When the (0 0 1) Ca4IrCu surface (C2/c, monoclinic) (film thickness 8.0 Å) is calculated with PET-OMAD-S (machine-learned potential), the surface energy is 0.6 J/m². We ran DFT-r2SCAN on Mg_{Mn} in CsMnTe2 (P-1, triclinic) (on 1 of 8 sublattice sites) (remark: doubtful: the moment doesn't fit the electron count, so bands are partly filled on this k-mesh) and found that its net spin moment of the cell is 3.167 μB and its largest spin moment on one atom is 4.067 μB. When Pd2AuAgSn4 (P-3m1, trigonal) is calculated with DFT-r2SCAN, the density of states within about 0.2 eV of the Fermi level is 0.345 states/eV per atom. When V_{W}[0] (site 5 of 5) in W5CrN6 (P3m1, trigonal) (supercell size: 48 atoms) is calculated with DFT (LDA), the density of states within about 0.4 eV of the Fermi level is 0.607 states/eV per atom, the spin polarisation near the Fermi level is 5.32 % and the largest spin moment on one atom is 1.499 μB. When P_{S} (next to 1 Ga, 1 Mg and 2 Sc) in MgScGaS4 (Imma, orthorhombic) (on 1 of 16 sublattice sites) is calculated with DFT-r2SCAN, the theoretical widest gap near the Fermi level is 0.242 eV and the theoretical gap between filled and empty levels is 0.242 eV. When Sn4GeSSe9 (Cm) is calculated with optPBE-vdW, the theoretical band gap is 0.4 eV. We ran DFT-r2SCAN on Pt2Fe2NiSi2 (Cm, monoclinic) and found that its magnetic moment is 0.8 μB per atom. When PbGe2Br6 (C2/m) is calculated with DFT (LDA), the electron effective mass is 0.37 electron masses. We ran PBEsol+DMFT on the (0 0 1) Pd2Ni surface (I4/mmm, tetragonal) (film thickness 5.4 Å) and found that its largest lasting moment of a d shell in the paramagnet is 0.752 μB, its largest instantaneous moment of a d shell is 1.060 μB and its mass enhancement of the quasiparticles is 2.539. When V_{Sn}[0] (site 4 of 4) in Au3Cu5Sn8 (P-3m1, trigonal) (supercell size: 48 atoms) is calculated with DFT-HSE06, the density of states within about 0.4 eV of the Fermi level is 0.298 states/eV per atom. We ran DFT-HSE06 on the (110) surface of NbW2Mo4 (I4mm) (11.1 Å film) and found that its theoretical band gap is 0.0 eV. When Co2NiAgAl4 (Cmmm, orthorhombic) is calculated with PET-OMat-S (machine-learned potential), the formation energy is -0.5 eV per atom. We ran LDA+SOC on the (0 1 0) UReB4 surface (Cmmm, orthorhombic) (film thickness 4.6 Å) and found that its density of states within about 0.2 eV of the Fermi level is 1.007 states/eV per atom. When Zr3O2 (R-3c, rhombohedral) is calculated with r2SCAN+D3(BJ), the volume is 14 Å³ per atom. When Hf4ZnInC2 (P-6m2, hexagonal) is calculated with DFT-r2SCAN, the lattice constant a is 3.286 Å, the lattice constant c is 14.50 Å, the density is 11.24 g/cm³, the mean distance to the nearest neighbour is 2.460 Å and the shortest distance between two atoms is 2.256 Å. We ran DFT-PBEsol on the (11-20) ordered Cd0.75Hg0.25S0.5Te0.5 surface (P3m1, trigonal) (film thickness 10.9 Å) and found that its surface energy is 0.2 J/m².